{"formula": "Y5CuTe4(110) slab", "sg": "I4/m", "case": "20.1 Å thick film", "xc": "vdW-DF3-opt1", "remark": "doubtful: it includes the strain energy of another functional's geometry", "surface formation energy [J/m2]": 0.7}
{"formula": "InGaWO6", "sg": "P-42_1m", "xc": "HISS+SOC", "theoretical Eg [eV]": 3.8}
{"formula": "ordered CdS0.5Se0.5", "sg": "I-42d", "xc": "HISS", "theoretical minimum direct band gap [eV]": 2.156}
{"formula": "CrMoFe", "sg": "Cmmm", "xc": "PBEsol", "atomic volume [Å3/atom]": 12}
{"formula": "Zr3Pd2Pt2As4", "sg": "Fmm2", "xc": "LDA", "remark": "doubtful: it includes the strain energy of another functional's geometry", "enthalpy of mixing ΔH_mix from the I-42m end members Zr3Pt4As4 and Zr3Pd4As4 [meV/atom]": 0.305}
{"formula": "SrRhZn", "sg": "Pnma", "case": "(010) surface, 9.0 Å film", "xc": "r2SCAN+D3(BJ)-ATM", "workfunction [eV]": 3.0}
{"formula": "cubic Laves phase YbFe2", "case": "neutral Fe-on-Yb antisite defect, 24-atom simulation cell, Yb-rich chemical potentials", "xc": "PBEsol", "defect formation enthalpy ΔHf [eV]": 0.6}
{"formula": "InGa3Al2N6(10-10) slab", "sg": "P31m", "case": "4.8 Å thick film", "xc": "N12-SX", "remark": "doubtful: it includes the strain energy of another functional's geometry", "surface formation energy [J/m2]": 2.1}
{"formula": "CuAgAl2O4", "sg": "P2/m", "xc": "LDA", "remark": "doubtful: it includes the strain energy of another functional's geometry", "enthalpy of mixing ΔH_mix from the R-3m end members CuAlO2 and AgAlO2 [meV/atom]": 13.11}
{"formula": "ScMnRh2", "sg": "Fm-3m", "xc": "HSE06", "remark": "doubtful: it includes the strain energy of another functional's geometry", "enthalpy of formation [eV per atom]": -1.0}
{"formula": "LiOsF6", "sg": "R-3", "xc": "SevenNet-0 (machine-learned potential)", "enthalpy of formation [eV per atom]": -2.1}
{"formula": "Au2Ag", "sg": "Fddd", "case": "substitutional Mg impurity at the Ag site, 1 out of 8", "xc": "BLYP", "D(E) averaged from about 0.4 eV below to about 0.4 eV above EF [states/eV per atom]": 0.281}